[DFT-r2SCAN] TaN (space group P-6m2, no. 187), mode I cleavage on (0001), crystallizing in a WC-type lattice (remark: this method missed its lab check; r2SCAN probably overstates the clean faces' magnetism; leaves out plastic flow and lattice trapping): ideal brittle (Griffith) fracture toughness under mode I loading = 2.27 MPa m^0.5
[DFT-r2SCAN] CoSi2 (space group Fm-3m, no. 225), mode I cleavage on (111), structure prototype: CaF2 (remark: this method missed its lab check; leaves out plastic flow and lattice trapping): Griffith fracture toughness K_Ic (min. over crack front orientations) = 0.89 MPa m^0.5, maximum Griffith mode-I fracture toughness over crack-front directions = 0.90 MPa m^0.5
[DFT-r2SCAN] NiSi (space group Pnma, no. 62), mode I cleavage on (001), MnP-type, b < a < c (remark: this method missed its lab check; leaves out plastic flow and lattice trapping): Griffith fracture toughness K_Ic (min. over crack front orientations) = 0.91 MPa m^0.5, maximum Griffith mode-I fracture toughness over crack-front directions = 1.03 MPa m^0.5